compound; symmetry; system; functional; remark; result
Hf4ZrTiN6; P3; point defect V_Hf^{×} (site 1 of 2), 36-atom simulation cell, with respect to the elemental phases; r2SCAN+SOC; doubtful: it includes the strain energy of another functional's geometry; formation energy 3.5 eV
NbPt6Ni2(1 0 0); C2/m; d_slab = 5.5 Å; HSE06; -; work function 5.1 eV
scheelite-type BaMoO4; I41/a; (001) surface, 6.3 Å film; HSE06; -; electron affinity 2.2 eV
Ag2GeS2Se; Cmc2_1; -; HSE06; -; computed smallest direct gap 1.507 eV
Zr2Ni2Ag(1 0 1); P4/mbm; d_slab = 8.9 Å; LDA; -; density of states within about 0.2 eV of the Fermi level 0.911 states/eV per atom
FrCdP(1 0 0); P4/nmm; d_slab = 20.2 Å; HSEsol+SOC; -; computed smallest direct gap 0.657 eV
K2SrCd2O4; C2/m; neutral O interstitial, 27-atom cell, from the pure elements; HSE06; -; formation energy 0.5 eV
Al4CO4 (aluminum tetraoxycarbide); Cmc2_1; point defect Mn_Al (site 3 of 3), 1 out of 24; r²SCAN; -; computed gap between filled and empty levels 1.092 eV
B-tantalum pentoxide; C2/c; point defect Na_Ta, 1 out of 8; HSE06; -; "lattice constant a 13.03 Å; lattice constant b 4.942 Å; lattice constant c 5.610 Å; mean distance from the doped site to its 6 nearest neighbours 2.251 Å; change in volume per atom 4.633 %"
delafossite YCuO2; R-3m; point defect Ag_Cu, 1 out of 7; PBEsol; -; substitution energy 0.5 eV
Cd2HgO3; R-3m; point defect Bi_Cd, 1 out of 8; PBEsol; -; "computed widest gap near the Fermi level 0.521 eV; computed gap between filled and empty levels 0.000 eV"
Cs2NiCl5; I4mm; (100) surface, 7.2 Å film; PBEsol; -; largest spin moment on one atom 0.646 μB
RuAl2; Fddd; point defect Lu_Ru, 1 out of 8; HSE06; -; computed gap between filled and empty levels 0.000 eV
Zr8AlIn3; Imm2; -; MACE-MPA-0 (machine-learned potential); -; formation energy -0.3 eV/atom
K3NaAu2Bi2; Pm; point defect Ag_Au, 12.5% Ag doping; PBEsol; -; "computed widest gap near the Fermi level 0.615 eV; computed gap between filled and empty levels 0.615 eV"
Rh2Sn(0 0 1); Pnma; d_slab = 4.0 Å; HSE06; -; density of states within about 0.2 eV of the Fermi level 0.479 states/eV per atom
AuCuF6; R-3; (11-20) surface, 10.6 Å film; HSE06; doubtful; ionization potential 9.6 eV
TaNbWCo9; C2; Ti substituting for Nb, 1 in 4; HSE06; -; density of states within about 0.4 eV of the Fermi level 0.453 states/eV per atom
RbAuS2(1 0 1); P4/mbm; d_slab = 14.5 Å; PBEsol; -; electron affinity 3.4 eV
Sc5Au4In; P4/mmm; -; r²SCAN; -; "lattice constant a 3.386 Å; lattice constant c 17.45 Å"
Zr2VSe6; R-3; 2D sheet, 1-layer; BEEF-vdW; -; magnetic moment 0.1 μB/atom
EuCu2Ge2; Fmmm; -; r²SCAN; -; magnetic moment 1.3 μB/atom
FeCoPI; Pmm2; sheet, 3 layers; r2SCAN+rVV10; doubtful; work function 3.1 eV
AgCuAl2Te4; I-4; -; PBE0+SOC; -; "computed widest gap near the Fermi level 2.525 eV; computed gap between filled and empty levels 2.525 eV"
TaNb6C2N5; P-6m2; -; HSE06; -; "elastic constant C33 860.0 GPa; elastic constant C44 187.1 GPa; Poisson's ratio (Hill average) 0.229"
Sr2MgZn4Si3; P-4m2; point defect V_Sr^{×}, 30-site supercell; LDA; -; density of states within about 0.4 eV of the Fermi level 0.302 states/eV per atom
Na3CoO2(1 0 0); P4_2/mnm; d_slab = 4.6 Å; r²SCAN; -; ionization potential 2.3 eV
WSi7C8; Pm; point defect B_C (site 2 of 8), 1 out of 16; OFR2; doubtful: it includes the strain energy of another functional's geometry; substitution energy 1.1 eV
Ta2GaC MAX phase; P6_3/mmc; point defect Sb_Ga, 1 out of 8; r²SCAN; doubtful; substitution energy 1.2 eV
BaCa; P4/nmm; (110) surface, 9.9 Å film; PBEsol; -; density of states within about 0.2 eV of the Fermi level 1.358 states/eV per atom
U2W(1 0 0); I4/mmm; d_slab = 6.8 Å; r2SCAN+SOC; doubtful: it includes the strain energy of another functional's geometry; surface energy 2.3 J/m2
Hf3Co2CuAu2; Ama2; -; PET-OMat-S (machine-learned potential); -; volume 17 Å³/atom